DFT results

According to HSE, Au₃SnBi₂ (I4/mmm) has a heat of formation of 0.0 eV/atom. Experimentally, MnSe2 (Pa-3) has a formation enthalpy of -0.62359 eV/atom (298 K). According to optB88-vdW, MnSe₂ (P6₃/mmc) (remark: not the ground state; doubtful) has a heat of formation of -0.4 eV/atom. At the MACE-MPA-0 (machine-learned potential) level, TaAuNi₂ (I4/mmm) shows a heat of formation of -0.2 eV/atom. At the AM05 level, Ag2Ru5 (I4/mmm) (remark: doubtful: it includes the strain energy of another functional's geometry) shows a heat of formation of 0.2 eV/atom. At the r²SCAN level, HfSnSe₄ (Cmmm) shows a heat of formation of -0.8 eV/atom. At the GGA-PBEsol level, Cd₂SiO₄ (I-42m) shows a heat of formation of -1.9 eV/atom. According to PET-MAD-S 1.6 (machine-learned potential), HfGeP (P4/nmm) has a heat of formation of -0.8 eV/atom. According to PET-OMAD-S (machine-learned potential), In₄BP₂Sb₃ (R3m) has a heat of formation of 0.1 eV/atom.